HSE06 hybrid DFT run on SrPdZnGa (R3m, No. 160) (remark: doubtful: it includes the strain energy of another functional's geometry) finished: formation energy = -0.59 eV atom⁻¹
r2SCAN meta-GGA run on SrZnCuGe2 (I-4m2) finished: electron-phonon resistivity at 300 K = 15.0 uOhm cm
r2SCAN meta-GGA run on Hg₃Zn₂Al (Cmmm, No. 65) (remark: without LO-TO splitting) finished: highest-frequency Γ mode without LO–TO splitting = 166 1/cm
DFT (PBEsol) run on SrO (P63/mmc), started as P63/mmc finished: minimum optical phonon frequency ω_min at the Γ point (imaginary modes negative) = 124.7 1/cm, mean high-frequency relative permittivity = 3.421, long-wavelength index of refraction (isotropic average) = 1.850, refractive index difference ne − no = 0.015; vs experiment: SrO (Fm-3m): refractive index = 1.87 (average index); SrO (NaCl type, Fm-3m): electronic permittivity = 3.31
LDA (VWN) run on Ta₃Zr₅ (P4/mmm, No. 123) finished: average DOS within approximately ±0.2 eV of the Fermi level = 1.733 states/eV per atom
GW (G0W0@r2SCAN) run on Al₄CSO₃ (Cmc2₁, No. 36) finished: computed band gap Eg = 5.95 eV
DFT-LDA run on Ti₃Ru₄Cu (Pmmm, No. 47) (remark: doubtful: it includes the strain energy of another functional's geometry) finished: formation energy = -0.46 eV atom⁻¹
PET-OMat-S+D3(BJ) (machine-learned potential) run on Mo3SSe4Te (Cm) finished: formation energy = -0.66 eV atom⁻¹
HSE06 hybrid DFT run on SiSn (Imm2), at 1 GPa finished: computed smallest direct gap = 0.660 eV
HSE06 hybrid DFT run on K₂Cd₂SnTe₄ (C2/m, No. 12) finished: computed smallest direct gap = 1.723 eV
B3PW91 run on Cs₃RbNa₂P₂ (P3m1, No. 156) finished: computed smallest direct gap = 1.404 eV
r2SCAN+rVV10 run on Cd₄PbS₅ (R3m, No. 160), lattice fixed to that of Cd₄HgS₅ finished: computed smallest direct gap = 1.742 eV